Formula; Space group; System; Method; Remark; Result
alpha-TeO₂; P4₁2₁2; (110) in-plane biaxial strain of -1%; SevenNet-l3i5 (machine-learned potential); -; "strain energy 1.016 meV atom⁻¹; mean in-plane stress (negative in compression) -1.081 GPa"
TaMoRu₃Rh₃; P-6m2; -; rev-vdW-DF2; -; volume per atom 14.2 Å³/atom
Sr₂PtPd₃; R-3m; (10-10) in-plane biaxial strain of -0.8%; DFT (PBEsol); -; volume per atom 19.4 Å³/atom
K₃NbS₄; I-43m; in the Tl₃NbS₄ lattice; DFT (PBEsol); -; "lowest zone-center optical phonon frequency (negative if imaginary) 60.53 cm^-1; average ε∞ 4.255; static refractive index n(0) averaged over directions 2.063; signed birefringence (nε − nω) 0.000"
ZrV₂Mo₃; Cmmm; -; DFT (PBEsol); -; volume per atom 15.3 Å³/atom
WReS₃Se; P3m1; -; r²SCAN+D3(BJ); -; ΔEf -0.63 eV per atom
hexagonal Mn3Ge; P63/mmc; -2.4% biaxial strain in the (11-20) plane; DFT (PBEsol); without LO-TO splitting; highest optical phonon frequency at Γ 330 cm^-1
Ag₂InBS₄; I-4; (001) in-plane biaxial strain of +2%; r2SCAN meta-GGA; -; "lattice parameter a 5.773 Å; c-axis length 9.810 Å; D_calc 4.771 g/cm³; mean NN distance 2.175 Å; min. S–1NN distance 1.944 Å; largest S–ligand distance in the first coordination shell 1.944 Å"